Computed values

We ran MACE-MPA-0 (machine-learned potential) on a neutral Gd-on-Pd antisite in GdPd2O4 in I41/a (28-atom cell, from the pure elements) and found that its energy of formation is -6.29 eV. When a neutral Se antisite on the Ca site (Se(Ca)) in CaLa3Se4 in Pm-3m, #221 (32-atom host supercell, chemical potentials taken from the elemental phases) is calculated with HSE06 (remark: doubtful: it includes the strain energy of another functional's geometry), the energy of formation is 0.56 eV. When the neutral Li interstitial (Li(i)) in Cs2Rb2OBr2 in I4/mmm, #139 (35-atom host supercell, chemical potentials taken from the elemental phases) is calculated with r2SCAN+D3(BJ)-ATM (remark: doubtful: it includes the strain energy of another functional's geometry), the energy of formation is 0.74 eV. When neutral interstitial Y (Y(i)) in Mg3Y3PdGa2 in P31m, #157 (27-atom host supercell, chemical potentials taken from the elemental phases) is calculated with HSE06 (remark: doubtful: it includes the strain energy of another functional's geometry), the energy of formation is 2.79 eV. When a neutral Cu antisite on the Pt site (Cu(Pt)) (next to 11 Cu and 1 Pt) in Pt3Cu8 in C2/m, #12 (Pt-rich environment, 33 atoms per supercell) is calculated with HSE06 (remark: doubtful: it includes the strain energy of another functional's geometry), the energy of formation is 0.59 eV. When a neutral missing Al atom (V(Al)) in HfPd8Al2 in Immm, #71 (33-atom host supercell, chemical potentials taken from the elemental phases) is calculated with r2SCAN, the energy of formation is 3.35 eV. When a neutral W antisite on the Mo site (W(Mo)) in Zr2WMo3 in R-3m, #166 (24-atom host supercell, chemical potentials taken from the elemental phases) is calculated with PBEsol, the energy of formation is 0.00 eV. When a neutral missing Sb atom (V(Sb)) in CaSb in P63/mmc, #194 (Sb-rich environment, 32 atoms per supercell) is calculated with WC (remark: doubtful), the energy of formation is 0.95 eV. We ran PET-OMat-S (machine-learned potential) on a neutral missing Se atom (V(Se)) in Rb2Ag2ZrSe2Te2 in C2, #5 (36-atom host supercell, chemical potentials taken from the elemental phases) and found that its energy of formation is 3.15 eV. When a neutral P vacancy (site 5 of 5) in Ga5AlNP5 in Pm (24-atom cell, from the pure elements) is calculated with r2SCAN, the energy of formation is 3.48 eV. When the neutral C interstitial (C(i)) in Mo2Ir3B5 in Imm2, #44 (50-atom host supercell, chemical potentials taken from the elemental phases) is calculated with PBEsol, the energy of formation is 3.21 eV. When a neutral missing Se atom (V(Se)) (site 3 of 10) in Nb4WSe10 in Cm, #8 (45-atom host supercell, chemical potentials taken from the elemental phases) is calculated with rVV10 (remark: doubtful: it relaxed to a cell whose proportions differ from the given one's by over 8%), the energy of formation is 3.37 eV.